First-principles data

## Ta2V3Mo (space group R-3m), Mo_V^0, 24-atom cell, μi = μi(pure element)
r2SCAN results
formation energy: 0.10 eV

## CaIr2SiGe (space group P4/nmm), neutral Ir-on-Ge antisite, 30-atom cell, from the pure elements
HSE06 results
remark: doubtful: it includes the strain energy of another functional's geometry
formation energy: 1.11 eV